Computed values

| crystal | case | functional | result |
|---|---|---|---|
| reactant complex of the gas-phase ligand exchange Cu(Me-amd) + SiH2Cl2 → CuCl + SiH2ClN(C(CH3)(NCH3))(CH3) | singlet; Me-amd: N,N'-dimethylacetamidinate | ωB97X-D3(BJ) | d(Cu–N) for the bond broken by the reaction 1.97 Å; Cu-N MBO (bond broken on reaction) 1.04; d(Si–Cl) for the bond broken by the reaction 2.04 Å; Si-Cl MBO (bond broken on reaction) 1.18; Cu–Cl distance (bond formed in the reaction) 3.25 Å; Cu-Cl MBO (bond formed on reaction) 0.03 |
| transition state of the gas-phase protolysis Cu(iPr-amd) + CH3OH → Cu(CH3O) + HiPr-amd | singlet path; HiPr-amd: N,N'-diisopropylacetamidine, iPr-amd: N,N'-diisopropylacetamidinate | ωB97X-D3(BJ) | breaking copper–nitrogen bond distance 1.90 Å; MBO of the breaking Cu–N bond 0.67; breaking hydrogen–oxygen bond distance 1.14 Å; MBO of the breaking H–O bond 0.64; forming Cu–O bond length 1.96 Å; Cu–O Mayer bond order (forming bond) 0.46 |
| gas-phase protolysis Cu(Me-amd) + HCl → CuCl + HMe-amd | HMe-amd: N,N'-dimethylacetamidine, Me-amd: N,N'-dimethylacetamidinate | ωB97X-D3(BJ) | R_Cu–N (reacting bond in reactant 1) 2.03 Å; Mayer bond index for the Cu-N bond that reacts in the first reactant 0.94; Hirshfeld partial charge on the Cu atom of the first reactant 0.38 e; length of the reacting H–Cl bond in the second reactant 1.28 Å; MBO(H–Cl) for the reacting bond in the second reactant 0.99 |
| intermediate of the gas-phase ligand exchange Cu(Me-amd) + BH3 → CuH + BH2N(C(CH3)(NCH3))(CH3) | singlet, with both the old and the new bonds; Me-amd: N,N'-dimethylacetamidinate | ωB97X-D3(BJ) | d(Cu–N) for the bond broken by the reaction 1.95 Å; Cu-N MBO (bond broken on reaction) 0.54; d(B–H) for the bond broken by the reaction 1.28 Å; B-H MBO (bond broken on reaction) 0.74; Cu–H distance (bond formed in the reaction) 1.81 Å; Cu-H MBO (bond formed on reaction) 0.25 |
| gas-phase ligand exchange CuI + SiH3N(CH3)2 → Cu(N(CH3)2) + SiH3I | - | ωB97X-D3(BJ) | r_Cu–N (new bond in product 1) 1.83 Å; Cu–N Mayer bond order in the first product (new bond) 0.94; Cu Hirshfeld charge (first product) 0.36 e; Si-I bond length in the second product (bond formed by the reaction) 2.42 Å; Si-I Mayer BO (bond formed, product 2) 1.14; Hirshfeld charge on Si in the second product 0.28 e |
| gas-phase ligand exchange CuCl + SiH3N(CH3)2 → Cu(N(CH3)2) + SiH3Cl | - | ωB97X-D3(BJ) | r_Cu–N (new bond in product 1) 1.83 Å; Cu–N Mayer bond order in the first product (new bond) 0.94; Cu Hirshfeld charge (first product) 0.36 e; Si-Cl bond length in the second product (bond formed by the reaction) 2.05 Å; Si-Cl Mayer BO (bond formed, product 2) 1.13; Hirshfeld charge on Si in the second product 0.34 e |
| product complex of the gas-phase silylation Cu(iPr-amd) + Si2H6 → Cu(SiH3) + SiH3N(C(CH3)(NCH(CH3)2))(CH(CH3)2) | singlet; iPr-amd: N,N'-diisopropylacetamidinate | ωB97X-D3(BJ) | d(Cu–N) for the bond broken by the reaction 1.97 Å; Cu-N MBO (bond broken on reaction) 0.48; scissile Si–Si bond distance 4.18 Å; Mayer bond order of the breaking Si–Si bond 0.00; Cu–Si distance (bond formed in the reaction) 2.27 Å; Cu-Si MBO (bond formed on reaction) 0.98 |